DFT results

The (11-20) surface of MoRu2Co (P-6m2) (5.4 Å film) was studied in PET-OMat-S (machine-learned potential), where its surface energy γ equals 2.57 J m-2.